DFT results

- theta-alumina, v<sub>Al</sub>–v<sub>O</sub> complex, charge +1, spin 1, on the Al site with 4 O at a mean 1.77 Å and the O site with 3 Al at a mean 1.83 Å, about C1 symmetry: DD-PBE0 on HSE06 geometries total spin population on the Al atoms -0.04 electrons, total spin population on the O atoms 2.04 electrons